Calculated properties

Calculations on ScInN2 [P4/mmm] (at 6 GPa) with r2SCANh yield a calculated E_gap of 1.71 eV.